{"formula": "rhombohedral NaCrSe2", "sg": "R-3m, #166", "case": "vanadium dopant on a chromium site, on 1 of 7 sublattice sites", "xc": "DFT-PBE", "energy of substitution [eV]": -0.08}
{"formula": "rhombohedral rubidium chloride (RbCl)", "sg": "R-3m, #166", "case": "S_Cl center, +1% (111) epitaxial strain, dopant fraction 1/16", "xc": "DFT-PBE", "energy of substitution [eV]": 3.41}
{"formula": "triclinic In5AlSb6", "sg": "P1, #1", "case": "Cd_In center (site 1 of 5), on 1 of 10 sublattice sites", "xc": "LAK", "remark": "doubtful: it includes the strain energy of another functional's geometry", "energy of substitution [eV]": 0.70}
{"formula": "MgAu2PbSn2", "sg": "R3m", "case": "Cd substituting for Pb, 1 in 4", "xc": "DFT (LDA)", "remark": "doubtful: it includes the strain energy of another functional's geometry", "energy of substitution [eV]": -0.27}